Computed values

Formula	Space group	Functional	NN Sc–Co separation [angstrom]	NN Sc–Bi separation [angstrom]
Sc3CoBi	P21/m	r2SCAN meta-GGA	2.44	3.05